Ga2PAs (space group C2), substitutional C impurity at the P site (site 3 of 3), 1 in 9
functional: SevenNet-0 (machine-learned potential)
energy of substitution: 2.95 eV